Calculated properties

tetragonal KNaAl2Si2 (P4mm, tetragonal), neutral V_Na, 48-site supercell / LDA / calculated gap between the highest occupied and lowest unoccupied levels: 0.000 eV
orthorhombic Ga5NAs4 (Imm2, orthorhombic), neutral V_Ga (next to 2 N), 30-site supercell / LDA / density of electronic states g(E) within roughly 0.4 eV on either side of the Fermi level: 0.251 states/eV per atom